First-principles data

When Mo2AlMnNiLi3O8 in C222 is calculated with r²SCAN+U, the shear modulus is 92 GPa and the Young's modulus is 230 GPa.
We ran r2SCAN on GaAuSiO5 in P2/m and found that its theoretical density is 6.14 g/cm^3 and its cohesive energy is 4.90 eV atom⁻¹.
We ran r2SCAN on Zr5O3 in C2/c and found that its enthalpy of formation is -2.2 eV atom⁻¹.
When Bi2Ta2O in P1 is calculated with r²SCAN+rVV10, the enthalpy of formation is -0.8 eV atom⁻¹.
We ran r²SCAN+rVV10 on Mn3Te2Cl4 in P2_1/c and found that its net spin moment is 0.0 μ_B/atom.
When LiPN2 in P4_12_12 is calculated with r2SCAN, the enthalpy of formation is -0.9 eV atom⁻¹.
When a SnGaInGe2Te(100) slab in Pmma is calculated with r²SCAN+rVV10, the surface energy is 0.8 J m-2.
We ran r2SCAN on W2CuSn in P3 and found that its cohesive energy is 5.71 eV atom⁻¹ and its Fermi-level density of states is 0.326 per eV per atom.
When a GaHgAsPo(11-20) slab in P3m1 is calculated with r2SCAN, the VBM depth below vacuum is 4.5 eV.
We ran r2SCAN on RuBaLiF6 in P2_1/c and found that its bulk modulus B0 is 45 GPa.
We ran r2SCAN on InScBa3Sb4 in Cc and found that its net spin moment is 0.0 μ_B/atom.
When NbC6 in R-3m is calculated with r2SCAN, the theoretical density is 4.38 g/cm^3, the formation energy with respect to competing phases is 553 meV atom⁻¹, the cohesive energy is 7.08 eV atom⁻¹ and the Fermi-level density of states is 0.16 per eV per atom.
When 2H-VSe2 in P63/mmc is calculated with r²SCAN+rVV10, the enthalpy of formation is -0.8 eV atom⁻¹.
We ran r²SCAN+rVV10 on Pd2S in I-43d and found that its theoretical density is 8.46 g/cm^3, its formation energy with respect to competing phases is 52 meV atom⁻¹, its cohesive energy is 4.28 eV atom⁻¹ and its Fermi-level density of states is 0.32 per eV per atom.
We ran r2SCAN on Ni5Hf2N in P-3 (remark: the magnetic order is undecided) and found that its max. atomic moment is 0.71 Bohr magnetons, its saturation magnetization is 0.00 T, its abs(P(EF)) is 0.00 % and its energetic preference for ferromagnetism over the lowest-lying alternative ordering is -1 meV per magnetic atom.
We ran r2SCAN on BeCdO2 in Pna2_1 and found that its net spin moment is 0.0 μ_B/atom.
When Y2Se3 in R-3c is calculated with r²SCAN+rVV10, the computed minimum direct band gap is 2.57 eV.
We ran r2SCAN on Ni18GaO38 in R-3 and found that its enthalpy of formation is -0.9 eV atom⁻¹.
We ran r2SCAN on TaHfN3 in Pnma and found that its bulk modulus B0 is 282 GPa.
When AgZr2B3 in R-3m is calculated with r2SCAN, the bulk modulus B0 is 163 GPa.
We ran r2SCAN on the (10-11) surface of Y2Mn3Si in R-3m and found that its work function Φ is 3.0 eV.
When CaMnO4Se in P1 is calculated with r²SCAN+U, the computed E_gap is 1.2 eV.
We ran r2SCAN on Co2VLi in Fm-3m and found that its mean atomic volume is 11 Å^3/atom.
When a GaBiO3(10-12) slab in P3_1 is calculated with r2SCAN (remark: may be polar), the surface energy is 1.1 J m-2.